DFT results

Task: estimate the DFT (PBEsol) result for GeSb2Se4 (space group R-3m) (+1.5% biaxial strain in the (0001) plane).
Answer: cell parameter a 3.913 Å, unit cell dimension c 37.36 Å, crystal density 6.354 g/cm3, average nearest-neighbor distance ⟨d$_{NN}$⟩ 2.762 Å, shortest Sb nearest-neighbour distance 2.806 Å and longest Sb bond length in the first coordination shell 2.806 Å

Q: What does MACE-MPA-0 (machine-learned potential) give for CuNiCo (space group I4mm) (remark: without LO-TO splitting)?
A: The highest-frequency Γ mode without LO–TO splitting is 233 cm-1.

Q: What does DFT (PBEsol) give for NiRu$_{3}$ (space group Immm) (P = 1.5 GPa)?
A: The average volume per atom is 12.7 A^3/atom.

Task: estimate the PET-OMat-S (machine-learned potential) result for NiPdCo$_{2}$ (space group Pmmm).
Answer: average volume per atom 12.1 A^3/atom

Task: estimate the DFT (r2SCAN) result for SnCo$_{2}$Li (space group Fm$\bar{3}$m).
Answer: formation energy 0.13 eV/atom

Task: estimate the DFT (PBEsol) result for OsSbS (space group P2$_{1}$/c) (+3% uniaxial strain parallel to [100]).
Answer: calculated energy band gap 1.05 eV
Measurements on unstrained OsSbS (P21/c) find a band gap of 1.2 eV (thermal gap, from data above 700 K, resistivity vs temperature).

Task: estimate the DFT (r2SCAN) result for TaVMoC2 (space group R3m) (+1.5% uniaxial strain along [1-100]).
Answer: average volume per atom 11.6 A^3/atom

Task: estimate the DFT (PBEsol) result for AgCs$_{3}$O (space group P6$_{3}$/mmc) ((10$\bar{1}$0) biaxial strain, ε = -1%).
Answer: strain energy 0.679 meV/atom and average in-plane normal stress (+ tensile, − compressive) -0.225 GPa

Task: estimate the HSE06@PBE result for pyrochlore Cd$_{2}$Sb$_{2}$O$_{7}$ (+3% uniaxial strain parallel to [001]).
Answer: calculated E$_{g}$ (direct) 2.106 eV

Q: What does DFT-LDA give for Li4BaMgSi2 (space group Pmm2) (-1.2% biaxial strain in the (100) plane) (remark: doubtful: the average over energy may be far from the value at the Fermi level itself, and can even change the other way)?
A: The average DOS within approximately ±0.2 eV of the Fermi level is 0.172 states/eV per atom.

Task: estimate the DFT (PBE) result for AlIn$_{2}$Sc$_{2}$N$_{5}$ (space group R3m) (+2.4% biaxial strain in (0001), no Poisson relaxation).
Answer: strain energy 18.58 meV/atom and average in-plane normal stress (+ tensile, − compressive) 10.12 GPa

Task: estimate the PET-OMat-S (machine-learned potential) result for MnFe$_{2}$ (space group P$\bar{3}$m1) (remark: not the ground state).
Answer: bulk modulus 67 GPa

Task: estimate the DFT (PBEsol) result for Cd$_{2}$CaP$_{2}$ (space group P$\bar{3}$m1) (+0.8% uniaxial strain parallel to [11$\bar{2}$0]).
Answer: ⟨ε$_{⊥}$⟩ -0.209 %

Q: What does hybrid DFT (HSE06) give for SnTi$_{2}$PbO$_{6}$ (space group P4/mmm) (P = 6 GPa)?
A: The calculated E$_{g}$ (direct) is 2.224 eV.

Q: What does Stillinger-Weber (force field) give for ordered ZnS$_{0.5}$Se$_{0.5}$ (space group R3m) (-0.8% uniaxial strain parallel to [0001])?
A: The average volume per atom is 21.4 A^3/atom.

Q: What does DFT (PBE) give for ordered AlAs$_{0.5}$Sb$_{0.5}$ (space group P3m1) (+1% uniaxial strain parallel to [0001]) (remark: doubtful: the gap is so narrow that the bands may be inverted)?
A: The electron effective mass m* is 0.08 mₑ.